DFT results

crystal  symmetry  theory  resistivity times mean free path along worst axis [×10⁻¹⁶ Ω m²]
InCu4Sr2Ge3  #115  r2SCAN  18.1
La4P2SeCl  #10  r2SCAN+rVV10  35.5
Ga4Pd3Ir  #146  r2SCAN  17.8
IrCa2B10  #55  r2SCAN  41.8